Within PBEsol, CrMnCu6 in P4/mmm (remark: not the ground state) is found to have a magnetization M of 1.0 μB/atom.